Computed values

Formula	System	Functional	Remark	¹⁷⁷Hf isotropic hyperfine parameter a_iso [MHz]	Axial part (A∥ − A_iso)/2 of the ¹⁷⁷Hf hyperfine tensor [MHz]
monoclinic hafnium dioxide	Y–Ta defect pair (Y_Hf–Ta_Hf), charge -1, spin 1/2, about C1 symmetry, nucleus: Hf with 7 O at 2.04 to 2.24 Å, 3.41 Å from the atom with the most spin	HSE06	hardly checked against measurements for such a metal; the isotropic part lacks core polarization	20.8	-0.38